Formula, Symmetry, Case, Method, "Defect's donor level by DD-RSH-CAM, below the conduction-band bottom [eV]", "Defect's deepest level by DD-RSH-CAM, from the nearer band edge [eV]"
F8Sn3, "P2_1/c, No. 14", Mg interstitial, the study of a defect in DD-RSH-CAM (with r²SCAN+rVV10's lattice and size correction), 3.00, 3.00